Simulation summary

| Crystal | Symmetry | Case | Theory | Remark | Result |
|---|---|---|---|---|---|
| PtNi$_{3}$SiGe$_{3}$ | Pm, no. 6 | biaxially strained by -3% in the (001) plane, cell otherwise fixed | DFT-PBE | - | computed band gap 0.00 eV |
| δ1-MoN | - | - | DFT-PBE | without LO-TO splitting | highest zone-center phonon frequency 480 cm-1 |
| ordered GaSe$_{0.75}$S$_{0.25}$ | P3m1, no. 156 | uniaxial [1-100] strain of +2% | PET-OMat-S+D3(BJ) (machine-learned potential) | - | volume 23.9 Å³/atom |
| rock-salt TaC | Fm-3m, no. 225 | +2% axial strain along [111] at fixed cross-section | PET-MAD-S 1.6 (machine-learned potential) | - | energy relative to the unstrained cell 5.184 meV/atom; uniaxial stress, positive in tension 7.432 GPa |